| Formula | Symmetry | System | Functional | Volume [Å³ per atom] |
|---|---|---|---|---|
| PdAuNiIn | Pmmm | - | TPSS | 15.6 |
| LaIr2Ga2 | I4/mmm, No. 139 | - | OFR2 | 18.4 |
| PdGeTe | Pmn21 | - | HSE06 hybrid DFT | 21.5 |
| Rb2Li4PSb | Pmm2 | - | GGA-PBEsol | 25.8 |
| In3AlN3As | Cm, No. 8 | - | MACE-MPA-0 (machine-learned potential) | 16.9 |
| ZrCoSi2 | R-3m | - | HSEsol | 14.0 |
| SrCuO2 | Cmcm, No. 63 | at 2.5 GPa | HSE06 hybrid DFT | 13.9 |
| HfZr3Zn2 | P4mm, No. 99 | - | r²SCAN+SOC | 20.2 |
| In2As | P63/mmc, No. 194 | - | MACE-MPA-0 (machine-learned potential) | 24.5 |
| Na2LiTaS4 | P-42m, No. 111 | -1% uniaxial strain along [100] | GGA-PBEsol | 35.3 |
| SrCaO4 | C2, No. 5 | +3% biaxial strain in the (001) plane | HSE06 hybrid DFT | 14.5 |
| Ag2Hf2NbPO10 | C2, No. 5 | - | BLYP | 15.2 |
| Cr6PdPtN2 | Fm-3m, No. 225 | - | HSE06 hybrid DFT | 10.9 |
| V3Ta2WC6 | P4mm | - | OFR2 | 10.0 |
| Cs2PdH4 | P42/mnm, No. 136 | - | GGA-PBEsol | 23.4 |
| RuPtP | F-43m, No. 216 | - | SCAN | 14.1 |